First-principles data

formula, space group, system, functional, remark, result
TaOF3(OH)2²⁻ (aq), -, "octahedrally coordinated, singlet spin state", B3LYP-D4/C-PCM with no outer waters, -, shortest bond length from Ta to F 2.008 Å; longest bond length from Ta to F 2.099 Å; bond length from Ta to oxo 1.800 Å; bond length from Ta to hydroxide 2.010 Å
the reaction MoO(HCl)NCl3* → MoONCl3* + HCl* on Mo/N-terminated β-Mo2N(001), -, -, optB88-vdW//rev-vdW-DF2, "the same calculation in rev-vdW-DF2 missed its lab check; only an estimate, as no saddle converged", activation barrier from the adsorbed reactant 0.24 eV
NiAs-type IrSb, -, r2SCAN-optimized geometry, HSE06 + Boltzmann transport with a constant mean free path, the same calculation in r2SCAN missed its lab check; the lattice has imaginary phonons at 295 K in one or more functionals; a component's sign depends on the scattering that is assumed, ordinary weak-field Hall coefficient at 295 K (negative if electron-like) (field along a) -0.212 ×10⁻¹⁰ m³/C; ordinary weak-field Hall coefficient at 295 K (negative if electron-like) (field along c) 1.11 ×10⁻¹⁰ m³/C; ordinary weak-field Hall coefficient at 295 K (negative if electron-like) (averaged over directions) 0.230 ×10⁻¹⁰ m³/C
the gas-phase silylation Ru(EtCp)2 + SiH4 → Ru(EtCp)(SiH3) + EtCpH, -, EtCpH: 1-ethylcyclopentadiene, ωB97X-D3(BJ), -, "transition-state entropy at 298 K and 1 bar (relative to the separated reactants, singlet path, step 1 of 2) -146.5 J/(mol K); zero-point contribution to the transition-state enthalpy (relative to the separated reactants, singlet path, step 1 of 2) 4.4 kJ/mol"
Ni3AuSi6, R-3m, r2SCAN-optimized geometry, HSE06 hybrid DFT, -, mean Fermi velocity 11.6 ×10⁵ m/s
4H-SiC, P63mc, "Cu on Si's site, 4H polytype, charge 0, spin 3/2, on the hexagonal site of Si, about C3v symmetry, nucleus: C with 4 Si at 1.88 to 1.89 Å, 4.76 Å from the atom with the most spin, mean of 6 alike", PBEsol on HSE06 geometries, -, isotropic ¹³C hyperfine coupling a 3.05 MHz; axial ¹³C hyperfine coupling b (A∥ = a + 2b) 1.63 MHz; net spin on the atom (in its Voronoi cell) 0.045 electrons
diamond cubic Si, -, "Pd_Si center, most stable geometry for each charge state", HSE06 hybrid DFT, -, transition level above the valence band top at a hydrostatic volume change of -1.5% (+2/+1) 0.048 eV; transition level above the valence band top at a hydrostatic volume change of +1.5% (+2/+1) 0.065 eV
"atomic Cl adsorbed on fluorinated α-Al2O3(1-102), with 8.2 terminal F and 8.2 bridging F per nm²", -, coverage 0.82 per nm², HSE06-D3//r2SCAN+rVV10, "not checked against measurements; the surface is metastable, as it has a lower form; a bond of the surface opens", adsorption energy (negative if bound) -0.65 eV; adsorption energy (against half a free Cl2 molecule) 0.66 eV
amorphous WO3 with 4.1 OH per nm² (a model of tungsten's native oxide), -, "reaction O-H* + MoO2Cl2 → O-MoO2Cl* + HCl at a full inhibitor layer of acetic acid (bound by AcOH + OH* → C2H3O2* + H2O; 3.4 per nm²), less one molecule per cell,, 1.46 nm² cell, gas at 10 Pa", transition-state theory on rev-vdW-DF2//r2SCAN+rVV10, not checked against measurements; one patch of a glass that a learned potential made; with estimated vibrations, Arrhenius activation energy of the reaction from the adsorbed state (400 °C) 0.89 eV; log10 of the rate constant of the reaction from the adsorbed state in s⁻¹ (400 °C) 6.6; log10 of the reverse rate constant in s⁻¹ (400 °C) 11.1; log10 of the reaction probability per collision (400 °C) -6.4
"cleavage of fluorine from surface-bound WF6, with WF5 and F both staying adsorbed, on tetragonal WSi2(112) terminated by silicon", -, -, optB88-vdW//rev-vdW-DF2, the same calculation in rev-vdW-DF2 missed its lab check; the saddle is mainly another motion than the bond's breaking, activation barrier from the adsorbed reactant 0.11 eV; energy of the transition state relative to the gas-phase reactant -1.02 eV
"Nb(CH3)3Cl2 + AlH3 → NbH(CH3)2Cl2 + AlH2(CH3) TS (ligand exchange, gas phase)", -, reaction path with spin multiplicity 1, ωB97X-D3(BJ), -, magnitude of the imaginary frequency 142 cm-1; Nb-Al distance (additional bond between the two reactants) 2.91 Å; Nb-Al Mayer bond order (additional bond between the two reactants) 0.31; Cl-Al distance (additional bond between the two reactants) 2.23 Å; Cl-Al Mayer bond order (additional bond between the two reactants) 0.71; total Hirshfeld charge on the first reactant's atoms 0.12 e
organosilicate glass (SiCOH) with two methyl groups to three Si (modelled as Si27C18O45H54), -, "one Ne atom, at one cell's lowest site, centred 2.35 Å from the nearest atom of the undisturbed glass, closest contact Ne to H 2.49 Å", r2SCAN+rVV10, not checked against measurements; the glass is a bond-switching model, "solution energy (from the free gas, negative if bound) -0.12 eV; zero-point correction to the solution energy 0.01 eV"
O-deficient site (V_O) with added N close to the a-HfO2/a-In2O3 interface, -, "within non-crystalline In2O3, 6.5 Å from interface no. 1", HSE06 hybrid DFT, one site in one model; a lower structure may be missing; includes a wider rearrangement of the stack; not checked against measurements, "passivation reaction energy (negative if exothermic) exchanging atoms with N2 molecules (Fermi level at mid-gap of amorphous In2O3) -1.79 eV; passivation reaction energy (negative if exothermic) from NH3, releasing 3/2 H2 (Fermi level at mid-gap of amorphous In2O3) -0.67 eV"
an isolated pair of neutral F and Sc atoms, -, "lowest electronic state found, spin-unrestricted", scalar-relativistic r2SCAN, -, net number of unpaired spins (1 Å apart) 2; net number of unpaired spins (1.1 Å apart) 0.00; net number of unpaired spins (1.2 Å apart) 0.00; net number of unpaired spins (1.3 Å apart) 0.00; net number of unpaired spins (1.4 Å apart) 0.00; net number of unpaired spins (1.5 Å apart) 0.00
ZB InP, -, "Sb_In center, 1 × 10²⁰ cm⁻³ defects in the +1 charge state, 1 unpaired electron each, excluding scattering by free carriers", PBEsol (partly with r2SCAN force constants) + T-matrix and Boltzmann transport, "the same calculation in r2SCAN missed its lab check on dopants that give free carriers; the defect's scattering is probably a little low; leaves out scattering by the defect's spin or reorientation; from a small supercell, whose images affect the defect strongly", reduction of the lattice thermal conductivity at 300 K 60 %; added thermal resistivity at 300 K 30 m K/kW
t-HfO2:La (P42/nmc) with 6.25% La on the cation sublattice and 1.56% charge-compensating V_O on the O sublattice, -, "epitaxially strained to the (001) plane of the polar phase at -3% biaxial strain, in its own lowest-energy orientation, single Hf30La2O63 SQS", HSE06 on r2SCAN+rVV10 geometries, "not checked against measurements; the tetragonal cell is distorted, and is tetragonal only on average", calculated band gap (counting any defect levels) 5.78 eV
CH3CCHC* dissociation to CH2CCHC* + H* at the (111) surface of rhodium, -, -, harmonic transition-state theory on RPBE//rev-vdW-DF2, -, "log10 of the forward rate constant in s⁻¹ (200 °C) 7.4; log10 of the forward rate constant in s⁻¹ (300 °C) 8.3; log10 of the forward rate constant in s⁻¹ (400 °C) 8.9; log10 of the backward rate constant in s⁻¹ (300 °C, per site at unit coverages) 7.8"
CHCCHCHCC adsorbed on Ru(10-11), -, -, optB88-vdW//rev-vdW-DF2, the same calculation in rev-vdW-DF2 missed its lab check, formation energy (against CH4(g) and H2(g)) 5.18 eV
amorphous InGaZnO4 (cooled at 3 K/ps), -, "Zn atom (neighbours O at 1.96, 2.00, 2.06 and 2.22 Å; H at 1.74 Å; nearest metal In at 2.86 Å; 1.74 Å from the defect) at an O vacancy holding one H (charge -1; as H on metal; the missing O was bonded to 2 Ga and 1 Zn; nearest metals Zn at 1.4 Å, Ga at 1.4 Å, Ga at 2.0 Å, Zn at 3.4 Å and Zn at 3.7 Å)", r2SCAN meta-GGA, "not checked against measurements; a learned potential made the glass; it may ionize in a larger cell; metals trap two of the electrons, and in HSE06 such forms are almost never as stable as charge +1; without the cell's charged background, about 0.2 eV higher per unit of positive charge; with the core hole its sign may differ", initial-state Zn 1s binding-energy shift (relative to its element's mean in the defect-free film) -0.14 eV; initial-state Zn 1s binding-energy shift (relative to the same atom without the defect) -0.29 eV
pristine Ir(111), -, "Cl atom (in Cl4Ta; bonded to Ta, and to Ir of the surface; one of 3 alike) of the adsorbed product of the step TaCl5 → TaCl4* + Cl*, adsorbed at an areal density of 0.98/nm²", r2SCAN on r2SCAN+rVV10 geometries, the product may have lower forms, "Bader charge of Cl (ground state) -0.50 e; Bader charge of Cl (with the core hole, counting its charge) 0.00 e; adsorbate's gain of Bader electrons with the core hole (which overstates the charge transfer) 0.69; range of the initial-state Cl 2p3/2 shifts over the like atoms (highest less lowest) 0.14 eV"
orthorhombic Pca2_1 HfO2 with Y and Sc on 6.25% and 6.25% of the cation sites and compensating V_O on 3.12% of the O sites, -, "stress-free, single Hf28Y2Sc2O62 special quasirandom structure, lowest-barrier path found without constraints for polarization reversal in 32 formula units", DFT (PBEsol), not checked against measurements, switching barrier 32.9 meV per formula unit
the gas-phase reaction IrH(PF3)4 → IrH(PF3)3 + PF3, -, -, a collision-limit estimate on PBE0-D3(BJ), not checked against measurements, log10 of an upper bound on the high-pressure rate constant in s⁻¹ (200 °C) 0.9; log10 of an upper bound on the high-pressure rate constant in s⁻¹ (300 °C) 4.3; log10 of an upper bound on the high-pressure rate constant in s⁻¹ (400 °C) 6.7
the reaction H2* + Cl* → HCl* + H* on Mo/Si-terminated tetragonal MoSi2(110), -, -, r2SCAN+rVV10//rev-vdW-DF2, not checked against measurements, reaction energy (each species adsorbed separately) 1.38 eV
gas-phase reaction HfCl4 + cyclo[NHSiH2NHSiH2] → Hf(cyclo[NSiH2NHSiH2])Cl3 + HCl, -, second reactant: a molecular model of a silazane ring of two Si; surface modeled: silicon nitride, transition-state theory with Eckart tunneling on ωB97M-V//ωB97X-D3(BJ), not checked against measurements; a structure keeps a stray imaginary mode, "log10 of the reaction probability per collision (100 °C, high-pressure limit) -11.4; log10 of the reaction probability per collision (200 °C, high-pressure limit) -10.1; log10 of the reaction probability per collision (300 °C, high-pressure limit) -9.2; log10 of the reaction probability per collision (400 °C, high-pressure limit) -8.6"
O on N's site in a stack of monoclinic HfO2(010) between TiN(001) electrodes with 7.5 more O per nm², -, "outermost electrode layer at interface 1, site coordinated by 5 Ti, 9.4×10¹³ cm⁻²", DFT (PBEsol), one site in one model; only its sign was checked against measurements, shift of the electron barrier (positive if the effective work function rises) 0.00 eV
transition state for gas-phase oxidative addition of HCl to IrCl(CO)2 to give IrHCl2(CO)2, -, reaction path with spin multiplicity 1, ωB97X-D3(BJ), -, magnitude of the imaginary frequency 686 cm-1; total Hirshfeld charge on the first reactant's atoms -0.04 e
As2Se3, C2/m, "Sb_As center, Wyckoff letter i, multiplicity 4, first shell of 3 Se, mean neighbour distance 2.47 Å, atoms exchanged with the pure elements", rev-vdW-DF2 with HSE06 band edges, not checked against measurements, formation energy with Fermi level in mid gap -0.31 eV; most stable charge with Fermi level in mid gap 0.00 e
O2 on an isolated h-BN monolayer (no support), -, molecularly adsorbed at 0.74 per nm², ωB97M-V//r2SCAN+rVV10, not checked against measurements, adsorption energy (negative if bound) -0.11 eV
TiN(001)/a-Ta2O5/TiN(001) stack with 5.2 × 10¹⁴ cm⁻² of additional O, -, interface (2), r2SCAN meta-GGA, one small model of the interface, areal density of N-Ta bonds from electrode to oxide 0.9 per nm²; mean length of N-Ta bonds from electrode to oxide 2.81 Å; areal density of Ti-O bonds from electrode to oxide 10.3 per nm²; mean length of Ti-O bonds from electrode to oxide 1.81 Å
Co, Fm-3m, "isolated [100] wire in vacuum, 0.48 nm in diameter,, 6-atom repeat unit", DFT (PBEsol), -, mean change in bond length on relaxing from the ideal cut -4.5 %; largest distance between nuclei across the wire 3.7 Å
Lu4NiGa12, Im-3m, r2SCAN-optimized geometry, LAK, -, ballistic conductance per area (across the (001) plane) 0.234 ×10¹⁵ S/m²; ballistic conductance per area (across the (110) plane) 0.234 ×10¹⁵ S/m²; ballistic conductance per area (across the (111) plane) 0.239 ×10¹⁵ S/m²
gaseous NiCl2(thf)⁻, -, "doublet, anion of: dichloro(tetrahydrofuran)nickel", ωB97X-D3(BJ), -, Hirshfeld charge on the Ni atom -0.04 e; Hirshfeld charge on each Cl atom -0.47 e; Hirshfeld charge on the tetrahydrofuran ligand -0.03 e; Hirshfeld spin population on the Ni atom 0.96; Hirshfeld spin population on each Cl atom 0.01; Hirshfeld spin population on the tetrahydrofuran ligand 0.02